DFT results

β-Si3N4(0001) with 6.0 OH and 6.0 NH per nm², reaction O-H* + Ru(cymene)(chd) → O-Ru(chd)(cymene·H)* (Ru(cymene)(chd) = (1,3-cyclohexadiene)(p-cymene)ruthenium), 1.50 nm² cell
functional: ωB97M-V//r2SCAN+rVV10
remark: r2SCAN+rVV10 missed its lab check on barriers; a lower path may exist; the saddle may be that of another motion; the slab has a lower form
activation barrier from the adsorbed state: 1.99 eV
apparent activation energy relative to the separated reactants: 0.97 eV

amorphous SiO₂ surface bearing 4.1 OH per square nanometer, etch step (*O)2SiF2 + Cl2(g) → (*O)SiClF2 + *OCl (Cl2 breaking the Si-O back bond; once the site has reacted with 1 HF), 1.45 nm² slab cell, reaction at the Si with starting bonds of 1.57 and 1.58 Å to F and 1.61 and 1.61 Å to O, of which the 1.61 Å one is cleaved
functional: r2SCAN+rVV10
remark: this method missed its lab check on barriers; a lower path may exist; one patch of a glass that a learned potential made; one site of one small amorphous model; the surface is metastable, as it has a lower form
activation energy from the adsorbed state: 2.82 eV
ETS (relative to separated reactants): 2.46 eV
reverse barrier height: 1.51 eV
overall forward barrier (maximum energy rise between any two states in reaction order): 2.82 eV

clean m-HfO₂(1̄11), etch step SF4(g) → F (on 1 Hf) + SF3 (on 2 Hf and 1 O) (SF4 breaking its S-F bond), periodic surface cell, 1.31 nm² in area
functional: r2SCAN+rVV10
remark: not checked against measurements; no saddle was found
energy barrier from the start of the reaction path: 0.00 eV

mono-H-terminated Si(100)-(2×1) (one H bonded to each dimer atom), etch step H2O2(g) → H2O (near the surface, with no covalent bond to it) + O (on the site's own Si and its neighbour Ge), with the surface's Si-Ge (the named bond) parted (the first reaction of H2O2 near the Si-Ge dimer bond of (*Ge)2(*GeH)SiH; Ge in place of three of the site's Si neighbours), periodic surface cell, 1.18 nm² in area
functional: RPBE//r2SCAN+rVV10
remark: r2SCAN+rVV10 missed its lab check on barriers; another bond may react more easily
activation energy from the adsorbed state: 0.68 eV
ETS relative to the separated reactants: 0.77 eV
activation energy of the reverse reaction: 4.69 eV
largest cumulative energy rise between any state and a later one on the reaction pathway: 0.77 eV

H-covered Si₀.₅Ge₀.₅(100)-(2×1) in which both atoms of every dimer carry one H each, reaction Si-H* + SiMe3(NMe2) → Si-NMe2* + SiHMe3 (SiMe3(NMe2) = (dimethylamino)trimethylsilane), 1.22 nm² of surface per supercell
functional: HSE06-D3(BJ)//r2SCAN+rVV10
remark: r2SCAN+rVV10 missed its lab check on barriers; one random arrangement of the alloy
activation barrier from the adsorbed state: 1.25 eV
apparent activation energy relative to the separated reactants: 0.66 eV

amorphous Al₂O₃ surface bearing 7.2 OH groups per nm², reaction Hf(NEtMe)4 → Hf(NEtMe)3* + NEtMe* (Hf(NEtMe)4 = tetrakis(ethylmethylamido)hafnium), 2.22 nm² of surface per supercell
functional: r2SCAN+rVV10
remark: this method missed its lab check on barriers; includes a surface proton's move; one patch of a glass that a learned potential made; the slab has a lower form
activation barrier from the adsorbed state: 1.00 eV

W native oxide, modeled as a-WO₃ with 4.1 OH/nm², reaction OH* + H2 → H* + H2O, 1.46 nm² of surface per supercell
functional: HSE06-D3(BJ)//r2SCAN+rVV10
remark: r2SCAN+rVV10 missed its lab check on barriers; from a constrained structure, not a true saddle; one patch of a glass that a learned potential made
activation barrier from the adsorbed state: 1.66 eV
apparent activation energy relative to the separated reactants: 1.53 eV

Ru (0001), bare, reaction hexyne → C6H9* + H* (by C-H scission; hexyne = 3-hexyne), 1.01 nm² of surface per supercell
functional: optB88-vdW//r2SCAN+rVV10
remark: r2SCAN+rVV10 missed its lab check on barriers
activation barrier from the adsorbed state: 0.42 eV
apparent activation energy relative to the separated reactants: -2.62 eV